Relaxed structures from a DFT study of dicobalt hexacarbonyl tert-butylacetylene adsorbed on AlN(0001), with NH2 on three in four of the top Al atoms and NH3 on the rest

They can include metastable forms and reference structures, such as a clean host or a free molecule. Learned potentials proposed many of the starting structures, and made any amorphous part.

A slab (Al48C12Co2H46N60O6), relaxed in r2SCAN+rVV10 with the first 57 atoms held:
174
Lattice="10.7517 0 0 -5.3759 9.3113 0 0 0 36" pbc="T T F"
H 1.787 0.009 5
H -0.886 1.552 5
H 1.786 3.095 5
H 7.163 3.113 5
H 4.49 4.656 5
H 1.787 6.216 5
H 7.163 6.199 5
H -0.885 7.759 5
H 1.787 9.303 5
N 7.169 0.002 6.022
N 4.48 1.552 6.023
N 9.854 1.552 6.022
N 1.793 3.106 6.022
N 7.169 3.103 6.022
N -0.896 4.656 6.023
N 4.478 4.656 6.022
N -3.583 6.209 6.023
N 1.793 6.206 6.022
N -0.897 7.76 6.023
N 4.48 7.759 6.023
N -3.583 9.31 6.023
Al 3.621 0.063 6.587
Al 0.896 1.552 6.617
Al 6.199 1.552 6.587
Al 3.62 3.041 6.587
Al -1.755 3.167 6.587
Al 0.823 4.656 6.587
Al 6.272 4.656 6.617
Al -1.755 6.144 6.587
Al 3.62 6.271 6.587
Al 0.896 7.76 6.617
Al 6.199 7.759 6.587
Al 3.621 9.248 6.587
N 3.584 0 8.482
N 8.96 0 8.482
N 0.896 1.552 8.482
N 6.272 1.552 8.482
N -1.792 3.104 8.482
N 3.584 3.104 8.482
N 0.896 4.656 8.482
N 6.272 4.656 8.482
N -1.792 6.207 8.482
N 3.584 6.207 8.482
N -4.48 7.759 8.482
N 0.896 7.759 8.482
Al 1.792 0 9.07
Al 7.168 0 9.07
Al -0.896 1.552 9.07
Al 4.48 1.552 9.07
Al 1.792 3.104 9.07
Al 7.168 3.104 9.07
Al -0.896 4.656 9.07
Al 4.48 4.656 9.07
Al -3.584 6.207 9.07
Al 1.792 6.207 9.07
Al -0.896 7.759 9.07
Al 4.48 7.759 9.07
N 1.79 0.007 10.946
N 7.163 6.202 10.945
N -0.888 7.756 10.946
N -0.894 1.549 10.952
N 4.482 1.555 10.957
N 1.786 3.104 10.95
N 7.17 3.109 10.951
N -0.895 4.655 10.959
N 4.484 4.653 10.951
N 1.793 6.212 10.952
N 4.476 7.759 10.958
N 1.788 9.309 10.952
Al -4.476 7.76 11.55
Al -1.791 9.304 11.547
Al 8.953 0.003 11.57
Al 0.894 1.556 11.579
Al 6.281 1.556 11.565
Al 3.575 3.109 11.564
Al 8.96 3.098 11.569
Al 0.902 4.662 11.569
Al 6.271 4.654 11.583
Al -1.798 6.211 11.555
Al 3.584 6.199 11.569
Al 0.899 7.759 11.586
N 6.279 1.564 13.448
N 3.564 3.101 13.448
N -1.805 6.213 13.431
N -4.474 7.764 13.424
N -1.788 9.3 13.421
N 0.894 1.556 13.456
N -1.782 3.097 13.454
N 0.901 4.674 13.454
N 6.271 4.654 13.461
N 3.595 6.193 13.455
N 0.898 7.759 13.466
N 3.573 9.309 13.455
Al 1.8 0.004 14.036
Al 4.478 1.547 13.952
Al -0.899 4.666 13.976
Al 4.486 7.757 13.974
Al 7.155 0.005 14.097
Al 9.858 1.54 14.093
Al 1.768 3.11 14.085
Al 7.18 3.113 14.093
Al 4.487 4.632 14.085
Al 1.808 6.222 14.095
Al 7.158 6.212 14.065
Al -0.897 7.752 14.063
N 1.841 0.066 15.899
N 7.002 0.055 15.94
N 9.895 1.387 15.939
N 4.432 1.475 15.881
N 1.582 3.165 15.926
N 7.289 3.22 15.936
N 4.525 4.43 15.926
N -0.954 4.755 15.906
N 7.045 6.242 15.929
N 1.925 6.354 15.936
N -0.876 7.659 15.928
N 4.562 7.74 15.908
H 3.539 1.024 16.141
H 0.973 0.529 16.18
H 5.226 0.9 16.196
H -1.853 4.361 16.214
H -0.89 5.755 16.188
H 5.396 7.184 16.191
H 4.66 8.707 16.237
H 4.508 2.428 16.251
H -0.185 4.207 16.296
H 7.038 5.275 16.252
H 3.693 7.339 16.272
H -0.053 8.165 16.253
H -3.607 8.454 16.317
H 7.171 0.909 16.45
H 9.064 1.105 16.437
H 7.937 2.636 16.442
H 1.752 4.04 16.401
H 3.645 4.198 16.365
H -2.893 6.638 16.386
H -1.651 8.135 16.375
H -0.353 2.092 16.464
H 1.873 2.406 16.527
H 6.429 3.318 16.461
H 5.013 5.089 16.519
H 2.558 5.759 16.451
H 1.103 6.51 16.504
H 1.955 8.572 16.474
H 2.459 0.76 17.742
C 2.518 0.96 18.809
H -0.876 8 18.794
O 6.158 1.686 18.893
O 3.112 4.817 18.866
H -3.375 7.327 18.854
O -0.011 3.96 19.012
O 4.434 9.063 19.078
C 5.116 1.85 19.34
C 3.272 3.771 19.303
C 0.449 2.998 19.43
C -0.113 0.422 19.494
C -3.284 7.269 19.942
C -0.874 7.932 19.885
C 2.735 0.328 19.97
Co 3.514 2.144 19.978
Co 1.142 1.493 20.076
H -2.969 6.257 20.205
H -0.609 6.908 20.16
H -0.103 8.598 20.276
H -4.267 7.445 20.383
C -2.252 8.28 20.47
C 3.825 2.363 21.721
C 0.866 1.522 21.839
C -2.198 8.217 21.993
H -1.903 7.217 22.316
H -3.173 8.44 22.431
H -1.472 8.928 22.39
O 4.018 2.498 22.839
O 0.69 1.535 22.968

A slab (Al48C12Co2H46N60O6), relaxed in r2SCAN+rVV10 with the first 57 atoms held:
174
Lattice="10.7517 0 0 -5.3759 9.3113 0 0 0 36" pbc="T T F"
H 1.787 0.009 5
H -0.886 1.552 5
H 1.786 3.095 5
H 7.163 3.113 5
H 4.49 4.656 5
H 1.787 6.216 5
H 7.163 6.199 5
H -0.885 7.759 5
H 1.787 9.303 5
N 7.169 0.002 6.022
N 4.48 1.552 6.023
N 9.854 1.552 6.022
N 1.793 3.106 6.022
N 7.169 3.103 6.022
N -0.896 4.656 6.023
N 4.478 4.656 6.022
N -3.583 6.209 6.023
N 1.793 6.206 6.022
N -0.897 7.76 6.023
N 4.48 7.759 6.023
N -3.583 9.31 6.023
Al 3.621 0.063 6.587
Al 0.896 1.552 6.617
Al 6.199 1.552 6.587
Al 3.62 3.041 6.587
Al -1.755 3.167 6.587
Al 0.823 4.656 6.587
Al 6.272 4.656 6.617
Al -1.755 6.144 6.587
Al 3.62 6.271 6.587
Al 0.896 7.76 6.617
Al 6.199 7.759 6.587
Al 3.621 9.248 6.587
N 3.584 0 8.482
N 8.96 0 8.482
N 0.896 1.552 8.482
N 6.272 1.552 8.482
N -1.792 3.104 8.482
N 3.584 3.104 8.482
N 0.896 4.656 8.482
N 6.272 4.656 8.482
N -1.792 6.207 8.482
N 3.584 6.207 8.482
N -4.48 7.759 8.482
N 0.896 7.759 8.482
Al 1.792 0 9.07
Al 7.168 0 9.07
Al -0.896 1.552 9.07
Al 4.48 1.552 9.07
Al 1.792 3.104 9.07
Al 7.168 3.104 9.07
Al -0.896 4.656 9.07
Al 4.48 4.656 9.07
Al -3.584 6.207 9.07
Al 1.792 6.207 9.07
Al -0.896 7.759 9.07
Al 4.48 7.759 9.07
N 1.792 0.006 10.947
N -0.889 1.553 10.947
N 7.164 3.11 10.947
N 7.165 6.203 10.948
N -0.891 7.759 10.949
N 1.788 9.306 10.947
N 4.478 1.553 10.957
N 1.791 3.104 10.954
N -0.894 4.658 10.957
N 4.482 4.653 10.954
N 1.791 6.21 10.954
N 4.48 7.756 10.957
Al 8.956 0.005 11.55
Al 0.9 1.554 11.579
Al 6.276 1.553 11.557
Al 3.58 3.107 11.574
Al 8.956 3.102 11.553
Al 0.901 4.658 11.573
Al 6.27 4.657 11.584
Al -1.797 6.213 11.561
Al 3.582 6.199 11.568
Al -4.471 7.762 11.556
Al 0.896 7.757 11.584
Al -1.792 9.306 11.562
N 8.958 0.006 13.425
N 6.279 1.552 13.434
N 8.953 3.103 13.428
N -1.802 6.213 13.441
N -4.469 7.767 13.434
N -1.79 9.303 13.442
N 0.902 1.556 13.458
N 3.579 3.1 13.464
N 0.896 4.663 13.463
N 6.268 4.659 13.465
N 3.588 6.2 13.455
N 0.896 7.756 13.464
Al 4.488 1.543 13.987
Al -0.897 1.554 14.047
Al -0.908 4.656 13.98
Al 4.484 7.766 13.956
Al 1.798 0.009 14.07
Al 7.17 0.002 14.068
Al 1.783 3.107 14.097
Al 7.168 3.103 14.072
Al 4.483 4.646 14.098
Al 1.799 6.216 14.095
Al 7.158 6.211 14.074
Al -0.893 7.752 14.078
N 7.111 0.009 15.926
N 1.862 0.086 15.933
N -0.883 1.541 15.908
N 4.532 1.456 15.926
N 1.652 3.141 15.943
N 7.204 3.156 15.934
N 4.507 4.516 15.941
N -1.003 4.686 15.917
N 1.903 6.314 15.94
N 7.051 6.258 15.938
N -0.873 7.648 15.938
N 4.544 7.822 15.89
H 5.375 0.914 16.202
H 3.672 0.986 16.249
H -0.07 2.093 16.195
H 6.33 3.585 16.241
H -1.892 4.23 16.2
H -0.982 5.676 16.221
H 5.391 7.308 16.198
H 1.834 8.355 16.244
H 4.596 8.817 16.154
H 1.075 0.593 16.323
H 9.085 2.06 16.295
H 4.6 2.397 16.318
H -0.223 4.17 16.325
H 6.998 5.331 16.347
H 3.692 7.412 16.279
H -0.044 8.076 16.338
H 7.878 0.492 16.377
H 7.186 2.251 16.391
H 1.761 4.026 16.418
H 3.679 4.163 16.4
H 2.602 5.749 16.402
H -2.885 6.663 16.383
H -1.631 8.142 16.396
H -3.561 8.491 16.387
H 2.036 2.409 16.525
H 4.943 5.199 16.546
H 1.079 6.356 16.525
H 9.511 0.527 17.725
H 6.258 7.727 18.6
C 9.376 0.389 18.792
H 1.595 0.9 18.758
O 3.317 6.024 18.892
O -0.141 3.797 19.049
O 0.14 9.038 18.969
O 6.375 2.861 19.215
C 3.152 7.07 19.333
C 1.21 8.902 19.348
C -0.8 2.978 19.504
C 7.365 2.417 19.578
C -4.368 7.677 19.685
C 1.68 0.769 19.84
C 10.059 0.129 19.914
H -3.329 7.408 19.895
Co 2.866 8.669 19.975
H 2.699 0.445 20.064
Co 8.911 1.722 20.128
H 5.745 6.883 20.072
H 1.513 1.733 20.324
C -4.694 9.026 20.348
C 2.687 8.345 21.719
C 8.98 1.96 21.897
C -4.582 8.897 21.864
H -3.568 8.6 22.14
H 5.479 8.143 22.246
H 0.574 0.534 22.356
O 2.585 8.15 22.839
O 9.032 2.115 23.027
